First-principles data

NaLiMg2F6 in R3
functional: DFT (PBEsol)
ΔH_f: -3.24 eV per atom

Hg₃SnF₆ in P1̄
functional: rev-vdW-DF2
ΔH_f: -1.78 eV per atom

Pd₂PtTl₃ in Cmmm
functional: r2SCAN meta-GGA
ΔH_f: -0.23 eV per atom

NbS₂ICl in Cm
functional: r²SCAN+rVV10
ΔH_f: -1.00 eV per atom

Li₂Ge₂O₅ (lithium digermanate) in Ccc2
functional: r2SCAN meta-GGA
ΔH_f: -2.00 eV per atom

beta-gallium(II) sulfide in P6₃/mmc
functional: r²SCAN+D4
ΔH_f: -0.78 eV per atom
expt.: formation enthalpy -50 kcal/mol (298 K)

YBi2Se4Cl in C2/m
functional: r²SCAN+rVV10
ΔH_f: -1.10 eV per atom

ThPaC₂ in R3̄m
functional: r2SCAN meta-GGA
ΔH_f: -0.51 eV per atom

In2SiF6 in P-3m1
functional: r²SCAN+rVV10
ΔH_f: -2.76 eV per atom

Li₂SrMgSb₂ in P3m1
functional: r2SCAN meta-GGA
ΔH_f: -0.92 eV per atom

Sc₂MoTc₃ in P6₃/mmc
functional: r2SCAN meta-GGA
ΔH_f: -0.26 eV per atom

HgBr₂ (mercuric bromide) in P3̄m1
functional: r²SCAN+D4
ΔH_f: -0.53 eV per atom
expt.: HgBr2 (orthorhombic, Cmc21): formation enthalpy -175.5 kJ/mol, or -0.6063 eV/atom (298.15 K)

ordered AgBr₀.₅Cl₀.₅ in P4/mmm
functional: r2SCAN meta-GGA
ΔH_f: -0.54 eV per atom

TlPbOF in Pmc2₁
functional: r²SCAN+rVV10
ΔH_f: -1.55 eV per atom

Pb₃InPSe₃ in R3m
functional: rev-vdW-DF2
ΔH_f: -0.41 eV per atom

Na₃SbSe₃ in P2₁3
functional: r²SCAN+rVV10
ΔH_f: -0.99 eV per atom

Hg₂TaOF₅ in P1̄
functional: r²SCAN+D4
ΔH_f: -2.55 eV per atom

Zr₂Ge₂SbTe in P4mm
functional: r2SCAN meta-GGA
ΔH_f: -0.75 eV per atom

Sr₂CdMoO₆ in C2/m
functional: r2SCAN meta-GGA
ΔH_f: -2.50 eV per atom

Cs2AgNbS4 in Fddd
functional: r²SCAN+rVV10
ΔH_f: -1.23 eV per atom

LiCu₅P₂ in Immm
functional: r2SCAN meta-GGA
ΔH_f: -0.21 eV per atom

HfS3 in P21/m
functional: r²SCAN+D4
ΔH_f: -1.39 eV per atom

SrMnAsF in P4/nmm
functional: r2SCAN meta-GGA
ΔH_f: -2.23 eV per atom

K2PtCl6-type rubidium hexachlorotellurate
functional: vdW-DF-cx
ΔH_f: -1.46 eV per atom
expt.: formation enthalpy -1237 kJ/mol (single crystal, 298 K)